First-principles data

Crystal, Symmetry, Functional, Average DOS within approximately ±0.4 eV of the Fermi level [states/eV per atom]
CaAuZn2Sn, Fmm2, r²SCAN, 0.394